formula & system & theory & remark & electronic reaction energy [eV] & reaction free energy with each gas at 1 bar (200 °C) [eV] & reaction free energy with each gas at 1 bar (300 °C) [eV] & reaction free energy with each gas at 1 bar (400 °C) [eV] \\
\hline
Mo(PF$_3$)$_6$(g) + 2 O$_3$(g) → Mo(s) + 6 POF$_3$(g) & - & optB88-vdW//rev-vdW-DF2 & this method missed its lab check, putting depositions too far uphill & -16.15 & -18.16 & -18.57 & -18.96 \\
the reaction Ir(EtCp)(cod)(g) + 81/2 N2O(g) → Ir(s) + 15 CO2(g) + 81/2 N2(g) + 21/2 H2O(g) & cod: 1,5-cyclooctadiene & rev-vdW-DF2 & this method missed its lab check, putting depositions too far uphill & -95.07 & -114.78 & -118.50 & -122.29 \\
the reaction RuCl4(g) + 2 CH3OH(g) → Ru(s) + 2 HCHO(g) + 4 HCl(g) & - & RPBE//rev-vdW-DF2 & this method missed its lab check, putting depositions too far uphill & 0.44 & -1.89 & -2.27 & -2.65 \\